First-principles data

compound & space group & functional & remark & ω$_{max}$(Γ) [cm⁻¹] \\
\hline
KBa2O6Br & R-3 & PBEsol & without LO-TO splitting & 668 \\
ordered Hg$_{0.25}$Zn$_{0.75}$Se$_{0.5}$Te$_{0.5}$ & No. 25 & Stillinger-Weber (force field) & without LO-TO splitting & 313 \\
intermetallic Ta$_5$V$_3$ & No. 123 & PET-OMAD-S (machine-learned potential) & without LO-TO splitting & 234 \\
intermetallic IrPdNi₅ & Imm2 & PET-OMat-S (machine-learned potential) & without LO-TO splitting & 258 \\
ScSnN2 & P4/mmm & PET-OMAD-S (machine-learned potential) & without LO-TO splitting & 416 \\
lead cadmium oxide (Pb$_2$CdO$_3$) & No. 139 & SevenNet-l3i5 (machine-learned potential) & without LO-TO splitting & 405 \\
ordered AgZnAl$_{0.5}$Ga$_{0.5}$Te$_3$ & No. 1 & PBEsol & without LO-TO splitting & 321 \\
FeLaBaAsO$_6$ & No. 8 & SevenNet-0 (machine-learned potential) & without LO-TO splitting & 589 \\
NbCo2Sb & Fm-3m & PBEsol & without LO-TO splitting & 190 \\
Ti6Ga2O & Fm-3m & HSE06 & without LO-TO splitting & 491 \\
Al₂SSeTe & Cm & vdW-DF2 & without LO-TO splitting & 382 \\
cadmium cobalt platinum nitride (Cd$_2$CoPtN) & No. 123 & PBEsol & without LO-TO splitting & 932 \\